DFT results

Q: What does DFT-HSE06 give for La3SiN3Se2 [R-3]?
A: The computed bandgap energy is 3.12 eV.

Task: estimate the DFT-HSE06 result for GeNb3O6 [P63/mcm].
Answer: computed bandgap energy 0.00 eV

Task: estimate the DFT-HSE06 result for Cs3LaEr2Se6 [C2/m] (remark: 4f levels left out).
Answer: computed bandgap energy 2.70 eV

Task: estimate the r2SCAN+rVV10 result for C4H9NO [P2_1/c].
Answer: computed bandgap energy 5.33 eV

Task: estimate the DFT-r2SCAN result for Mg3Al2 [Cmmm].
Answer: computed bandgap energy 0.00 eV
When Mg3Al2 (phase not stated) is measured, the band gap is 0 eV (metallic, no gap).

Q: What does DFT-HSE06 give for K3PrTb2O6 [C2/m] (remark: 4f levels left out)?
A: The computed bandgap energy is 5.28 eV.

Task: estimate the DFT-HSE06 result for Ca6Pb2NCl [Fm-3m].
Answer: computed bandgap energy 0.49 eV

Q: What does DFT-HSE06 give for SrNiZrS3 [Cmcm]?
A: The computed bandgap energy is 0.31 eV.

Task: estimate the DFT-HSE06 result for Ba2CuAsP [Cmc2_1].
Answer: computed bandgap energy 0.00 eV

Task: estimate the DFT-HSE06 result for BaSr7Co2Fe6O24 [Amm2].
Answer: computed bandgap energy 0.00 eV

Q: What does DFT-HSE06 give for Na2PHS4 [Pmn2_1]?
A: The computed bandgap energy is 3.30 eV.

Task: estimate the DFT-r2SCAN result for LaIrZn2Al [Imm2].
Answer: computed bandgap energy 0.00 eV

Task: estimate the DFT-HSE06 result for Ni5Pd2Pt2 [C2/m].
Answer: computed bandgap energy 0.00 eV

Task: estimate the DFT-HSE06 result for gamma-LiV2O5.
Answer: computed bandgap energy 2.22 eV

Q: What does DFT-r2SCAN give for HfNi6Ga6 [Immm]?
A: The computed bandgap energy is 0.00 eV.

Q: What does DFT-r2SCAN give for Fr2AgCuF6 [I4/mmm]?
A: The computed bandgap energy is 0.82 eV.